According to rev-vdW-DF2//r²SCAN+rVV10, the etch step (*O)2SiF2 + NF3(g) → (*O)SiF3 + *ONF2 (NF3 breaking the Si-O back bond) on amorphous SiO2 with 4.1 F per nm² (at the Si that starts bonded to F at 1.56, F at 1.58, O at 1.60 and O at 1.61 Å, whose 1.61 Å bond breaks, 1.45 nm² cell) (remark: not checked against measurements; one patch of a glass that a learned potential made; one site of one small amorphous model; the surface is metastable, as it has a lower form) has an adsorption energy of the pre-reaction complex (negative if exothermic) of -0.25 eV, a product energy minus the sum of the isolated reactant energies of -0.21 eV and a reaction energy from separated reactants to product at the most favorable site found of -0.38 eV.